Computed values

DFT (PBE) gives ZnBeSeTe [P3m1] a lowest optical-branch frequency at the BZ center (negative for an imaginary mode) of 60.50 1/cm.
DFT (PBE) gives orthorhombic NbWO₄ [Cmmm, No. 65] (biaxial ε∥ = +2%, (001) plane) a lowest optical-branch frequency at the BZ center (negative for an imaginary mode) of 148.9 1/cm.
DFT (PBEsol) predicts that an isolated sheet of InS (uniaxially strained by +1.5% along a shortest lattice vector) has a lowest optical-branch frequency at the BZ center (negative for an imaginary mode) of 43.77 1/cm.
DFT-LDA predicts that CdI2-type VTe₂ has a lowest optical-branch frequency at the BZ center (negative for an imaginary mode) of 111.3 1/cm.